{"compound": "Ru(C6H6)* on Ru(10-15)", "method": "rev-vdW-DF2", "minimum Ru(ads)-Ru(surf) bond distance [Å]": 2.46, "shortest interfacial C–Ru bond, adsorbate C to surface Ru [Å]": 2.24, "d_max(Ru-C) within the adsorbate [Å]": 2.26, "longest carbon-carbon bond length in the adsorbate [Å]": 1.46}
{"compound": "cubic Cu", "space_group": "Fm-3m", "system": "decohesion between adjacent (110) planes, fracture between adjacent planes of atoms initially 1.26 Å apart", "method": "PBEsol on rescaled r²SCAN geometries", "remark": "not checked against measurements", "relaxed cleavage energy (sum over both faces, 1×1 cell) [J/m^2]": 3.84, "unrelaxed cleavage energy (total for both faces) [J/m^2]": 3.95, "maximum traction under rigid separation (estimated at the r2SCAN peak-traction opening) [GPa]": 24.0}
{"compound": "hydroxylated alpha-Al2O3 (0001) carrying 15.3 × 10¹⁴ bridging OH/cm²", "system": "band of the O-H stretch of OH bonded to two Al (one mode per cell) at the reacting site after the step O-H* + O-MoF5* → (O)2MoF4* + HF (earlier: MoF6 binds at O-H and loses F as HF), slab model with a cell area of 1.4 nm²", "method": "r²SCAN+rVV10", "remark": "the product may have lower forms", "mean bond length ⟨r⟩ of the stretching bonds [Å]": 0.960, "Cartesian harmonic force constant k coupling the two atoms along their bond [eV/Å²]": 49.9}
{"compound": "TiF4 on the γ-TiAl(110) surface terminated by Al", "method": "r²SCAN+rVV10//rev-vdW-DF2", "remark": "the same calculation in rev-vdW-DF2 missed its lab check on binding energies; the slab's lower magnetic state isn't used", "ΔG of adsorption at 200 °C and a pressure of 10 Pa, harmonic adsorbate model [eV]": -1.53, "ΔG of adsorption at 300 °C and a pressure of 10 Pa, harmonic adsorbate model [eV]": -1.26, "ΔG of adsorption at 400 °C and a pressure of 10 Pa, harmonic adsorbate model [eV]": -0.99}
{"compound": "non-crystalline SiC hydrogenated to 42 at.% H (cell formula Si40C44H60)", "system": "reaction Si-CH3 + H2 → Si-H + CH4 of one molecule with one Si-CH3 bond, at one 1.88 Å bond picked for a low transition state and for a low product, with the attacked Si bonded to 2 C and 2 Si, and the leaving C to 3 H and 1 Si at angles of 108°, 109° and 114° to the bond, with the molecule beside it, before it reacts", "method": "r²SCAN+rVV10", "remark": "the glass is a bond-switching model", "q_Bader(attacked Si) [e]": 1.48, "Bader charge q(C) of the leaving atom [e]": -0.71, "Bader charge of the molecule's attacking hydrogen [e]": 0.01, "Bader charge of the transferred hydrogen [e]": -0.03}
{"compound": "non-crystalline In–Ga–Zn oxide with [In]:[Ga]:[Zn] = 3:1:2", "system": "hydroxyl's O at interstitial H (charge -1; with two electrons trapped on metals)", "method": "r²SCAN", "remark": "such values missed their lab check; a learned potential made the glass; most sites may ionize in a larger cell; some sites aren't minima in HSE06; some sites include a lasting rearrangement of the glass; most sites are probably less stable than at charge +1", "absolute value of C_Q(¹⁷O), averaged over 20 sites [MHz]": 5.69, "minimum magnitude of the ¹⁷O quadrupolar coupling constant C_Q over 20 sites [MHz]": 4.24, "largest absolute ¹⁷O NQCC (C_Q) of 20 oxygen sites [MHz]": 7.74, "standard deviation (1σ) of the magnitude of the ¹⁷O quadrupolar coupling constant C_Q over 20 sites [MHz]": 0.74, "mean abs(C_Q) of ¹⁷O bonded to 2 In and 1 Zn (6 sites) [MHz]": 5.57, "mean abs(C_Q) of ¹⁷O bonded to 1 In and 1 Ga (3 sites) [MHz]": 6.97}
{"compound": "pre-reaction complex of the gas-phase oxidative addition RhCl(PF3)2 + NH3 → RhH(NH2)Cl(PF3)2", "system": "multiplicity = 1", "method": "ωB97M-V//ωB97X-D3(BJ)", "remark": "not checked against measurements", "enthalpy at 298 K with respect to the infinitely separated reactants [kJ mol⁻¹]": -150.5}
{"compound": "dissociation of adsorbed CHNH into adsorbed CH and NH on Si-terminated C49 TiSi2(021) (lattice parameters a < c < b)", "method": "RPBE//rev-vdW-DF2", "remark": "not checked against measurements", "ΔE_rxn (species adsorbed separately) [eV]": -1.04}
{"compound": "pristine Ta(110)", "system": "reaction aniline → C6H6N* + H* (by C-H scission), 1.23 nm² periodic slab model", "method": "RPBE//r²SCAN+rVV10", "remark": "not checked against measurements", "annealed-surface reaction energy, separated reactants to adsorbed products [eV]": -2.00}
{"compound": "gaseous Y(tBu)3", "method": "PBE0-D3(BJ)", "dipole moment [D]": 1.73, "energy of the highest occupied molecular orbital [eV]": -5.35, "theoretical HOMO-LUMO separation [eV]": 4.30, "zero-point energy (ZPE) [kJ mol⁻¹]": 931.8, "S° at T = 298 K [J/(mol K)]": 602, "harmonic vibrational frequency of the most intense IR band [cm^-1]": 2948}
{"compound": "decomposition SiFI2* → SiFI* + I* over Si-terminated PtSi(011), indexed with b < a < c", "method": "r²SCAN+rVV10//rev-vdW-DF2", "remark": "the same calculation in rev-vdW-DF2 missed its lab check; the saddle has no imaginary mode on a rigid slab", "forward barrier Ea,fwd, referenced to the adsorbed reactant [eV]": 0.09}
{"compound": "vacuum-separated Hf0.5Zr0.5O2 (100) slab containing 3 cation layers and constructed from the monoclinic structure (space group P21/c)", "system": "alternating Hf and Zr planes, bare surfaces", "method": "r²SCAN+rVV10", "remark": "not checked against measurements; it may have no barrier to the lower form; only metastable", "average cation Bader charge in cation layer 1 (counted from the surface with the higher vacuum level) [e]": 2.58, "average cation Bader charge in cation layer 2 (counted from the surface with the higher vacuum level) [e]": 2.65, "average cation Bader charge in cation layer 3 (counted from the surface with the higher vacuum level) [e]": 2.58}
{"compound": "gas-phase oxidative addition Ru(PhEt) + SiH2Cl2 → RuH(SiHCl2)(PhEt)", "system": "PhEt: ethylbenzene", "method": "ωB97X-V", "q_Hirshfeld(Ru) in the first reactant [e]": 0.20}
{"compound": "the aqueous equilibrium [WO(OH)2(H2O)3]⁺ ⇌ [WO(OH)3(H2O)2] + H⁺", "method": "PBE0-D3(BJ)/SMD//B3LYP-D4 with 12 explicit outer waters", "remark": "the same calculation in ωB97M-V/SMD missed its lab check; the method's mean absolute error on like measurements is 2.2 log units", "pK_a at 25 °C": 1.6}
{"compound": "amorphous SiOCN containing 11 atomic percent hydrogen (modeled as Si40O40N18C10H14)", "system": "reaction Si-C + HF → Si-F + H-C of one molecule with one Si-C bond, at one 1.84 Å bond picked for a low transition state, with the attacked Si bonded to 2 O, 1 N and 1 C, and the leaving C to 4 Si at angles of 96°, 103° and 119° to the bond", "method": "transition-state theory on r²SCAN+rVV10", "remark": "not checked against measurements; the glass is a bond-switching model; other bonds change too; may be several orders of magnitude too high; the highest of 2 saddles; the H passes by way of another atom; a higher saddle may lie on the way; no tunnelling or back reaction", "log10 of the first-order rate constant in s⁻¹ at 25 °C for a molecule adjacent to the bond": -11.0, "log10 per-bond rate (s⁻¹, equilibrated with 1 bar of gas, 25 °C)": -11.1}
{"compound": "alpha-Si3N4", "space_group": "P31c", "system": "interstitial P", "method": "HSE", "remark": "a lower state may be missing; this method missed its lab check on levels", "ZPL energy for hole capture by the -1 charge state [eV]": 3.36, "dFC (hole capture, initial charge state -1) [eV]": 1.22, "average phonon energy ⟨ħω⟩ for hole trapping at a defect of charge -1 [meV]": 66, "lower bound on the Huang–Rhys factor S for hole capture in charge state -1": 18.5, "classical barrier height Eb for nonradiative h⁺ capture at q = -1 [eV]": 0.94, "PL peak position for radiative hole capture by the -1 charge state [eV]": 2.14}
{"compound": "2H-S2W", "space_group": "P63/mmc", "system": "Sn(W) center", "method": "r²SCAN+rVV10", "Bader charge of the Sn atom in charge state -1 [e]": 1.63, "Bader charge of the Sn atom in charge state -2 [e]": 1.66}
{"compound": "AlH/IrAl(110) with mixed Al/Ir termination", "method": "r²SCAN+rVV10//rev-vdW-DF2", "remark": "the same calculation in rev-vdW-DF2 missed its lab check; some starts fell apart, so it may be short-lived", "ΔE_form with Al(s) and H2(g) as reference states [eV]": -1.53}
{"compound": "loss of one H atom from adsorbed CH3C(NH)NH2 to the Co(0001) surface, leaving CH3C(N)NH2* and H*", "method": "harmonic transition-state theory on RPBE//rev-vdW-DF2", "log10 of the rate constant of the forward reaction in s⁻¹ at 200 °C": 5.0, "log10 of the rate constant of the forward reaction in s⁻¹ at 300 °C": 6.4, "log10 of the rate constant of the forward reaction in s⁻¹ at 400 °C": 7.5, "common logarithm of the rate constant of the back reaction in s⁻¹ per site, at 300 °C and unit coverages": -3.3, "log10 of the reactive sticking probability at 300 °C": -11.4}
{"compound": "reduced-density amorphous InGaZnO4 (ρ = 5.24 g cm⁻³)", "system": "O atom (bonded to 1 In, 1 Ga and 1 Zn at 1.82 to 2.07 Å), quenched structure 4, no defects", "method": "HSE06 on r²SCAN geometries", "remark": "such values missed their lab check; a learned potential made the glass", "¹⁷O NMR quadrupolar coupling parameter C_Q [MHz]": 5.69}
{"compound": "tetragonal Al3B2Ru4", "space_group": "P4/mmm", "system": "geometry optimized at the r²SCAN level", "method": "PBEsol + Boltzmann transport with a constant mean free path", "remark": "the same calculation in r2SCAN missed its lab check; the mean Hall coefficient's sign depends on the scattering that is assumed; so anisotropic that a polycrystal's value can lie far from the mean", "initial slope dρ_H/dB of the ordinary Hall resistivity for B ∥ a at 295 K (negative if electron-like) [×10⁻¹⁰ m³/C]": 3.39, "weak-field ordinary Hall constant at 295 K for a c-axis field (positive if hole-like) [×10⁻¹⁰ m³/C]": -6.44, "low-field ordinary Hall constant at 295 K, averaged over field directions (positive if hole-like) [×10⁻¹⁰ m³/C]": 0.115}
{"compound": "Cu2O(100) with 5.6 bridging OH per nm² (a model of copper's native oxide)", "system": "tetrakis(dimethylamido)hafnium adsorbed on a full inhibitor layer of acetylacetone (enol) (bound by Hacac + OH* → C5H7O2* + H2O; 2.8 per nm²), 1.43 nm² cell, gas at 10 Pa", "method": "transition-state theory on rev-vdW-DF2//r²SCAN+rVV10", "remark": "not checked against measurements; with estimated vibrations", "log10 of the fractional coverage of physisorbed or chemisorbed intact molecules in equilibrium with the gas at 250 °C, not counting reactions": -11.2}
{"compound": "Ga on Hf's site near the interface of amorphous HfO2 on amorphous InGaZn4O7", "system": "3.8 Å into the amorphous HfO2 from interface 1, at a site bonded to 7 O", "method": "HISS", "remark": "one site in one model; includes a wider rearrangement of the stack; its depth differs with its charge; the same calculation in HSE06 missed its lab check", "Et − Ev (+1/-1), a-InGaZn4O7 [eV]": 2.15}
{"compound": "O-vacancy defect in an a-In-Zn-O film composition of In:Zn = 1:3 (atomic)", "system": "153-atom supercell, sample 3, EF at the CBM, referenced to ½O2", "method": "HSE06 (relaxed in HSE06)", "remark": "a learned potential made the glass; not checked against measurements; the highest saddle's energy is only estimated", "E_f + Em (lowest formation energy, long-range migration barrier), q = +2 [eV]": 3.34}
{"compound": "AlN (wurtzite), Sc content 16.7% of cation sites", "system": "(0001) thin film, in-plane biaxial strain +3%, one Al40Sc8N48 quasirandom supercell, homogeneous ferroelectric switching along the path through the planar h-BN-like configuration", "method": "LDA", "spontaneous polarization Ps (half the switched charge along c) [μC/cm2]": 103.7}
{"compound": "gaseous MoCl2(CO)3", "system": "name: tricarbonyldichloromolybdenum", "method": "ωB97M-V//ωB97X-D3(BJ)", "remark": "a ground state's spin is unsure", "singlet–triplet splitting ΔEST (triplet minus singlet, no ZPE) [eV]": -0.08}
{"compound": "pair of neutral O and Tc atoms in vacuum", "system": "lowest-energy state found, with respect to the isolated atoms", "method": "scalar-relativistic r²SCAN", "remark": "not checked against measurements", "potential energy of interaction with the atoms 0.45 Å apart [eV]": 938.0, "potential energy of interaction with the atoms 0.5 Å apart [eV]": 696.2, "potential energy of interaction with the atoms 0.6 Å apart [eV]": 385.4, "potential energy of interaction with the atoms 0.7 Å apart [eV]": 208.9}
{"compound": "clean Ge(100)-p(2×2) with buckled dimers", "system": "B atom (in B2H6; bonded to 3 H, and to Ge of the surface) of reacted B2H6 (rearranged), at a coverage of 0.78/nm²", "method": "r²SCAN on r²SCAN+rVV10 geometries", "remark": "other products may be lower", "ground-state QTAIM charge of B [e]": 1.35, "net Bader charge of the core-ionized boron atom, core-hole charge included [e]": -0.28, "core-hole-induced increase in the adsorbate's Bader electron count (overestimates CT)": 0.78}
{"compound": "dissociation of cyclic CH(SiCl2)CHCHCHCH* into (Cp)* + SiCl2* on Si-terminated NiSi2(111)", "method": "RPBE//rev-vdW-DF2", "remark": "not checked against measurements", "ΔE_rxn (species adsorbed separately) [eV]": 0.37}
{"compound": "antiparallel bilayer of GaS in AbbA CbbC stacking", "system": "atomic planes listed from the bottom, A/B/C for anions and a/b/c for cations", "method": "rev-vdW-DF2", "remark": "not checked against measurements", "VBM relative to the vacuum level above [eV]": -6.129, "CB edge position vs. top vacuum level [eV]": -4.103}
{"compound": "an N dangling bond (backed by three Ga) near the interface of SiO2 on the polar faces of GaN", "system": "1.0 Å into the GaN from interface 2, the N face, (000-1), of GaN against SiO2, total charge 0, reaction: among the atoms of N-H + H′2, a step that breaks H-H and forms N-H and Si-H", "method": "RPBE", "remark": "one path at one site in one model; not checked against measurements", "initial state (IS) energy with the noninteracting neutral passivated defect and H2 gas molecule as the reference [eV]": 1.76, "energy of the final configuration relative to an isolated uncharged passivated centre and one H2 molecule in vacuum [eV]": 1.99}
{"compound": "Al(CH3)BrCl adsorbed on Al-terminated Al3Ti(110)", "method": "rev-vdW-DF2", "shortest interfacial Al–Ti bond, adsorbate Al to surface Ti [Å]": 2.80, "minimum Al(ads)-Al(surf) bond distance [Å]": 2.97, "shortest interfacial Br–Al bond, adsorbate Br to surface Al [Å]": 2.50, "shortest interfacial Cl–Al bond, adsorbate Cl to surface Al [Å]": 2.34, "r(Al–Br) within the adsorbate [Å]": 2.62, "r(Al–C) within the adsorbate [Å]": 1.98}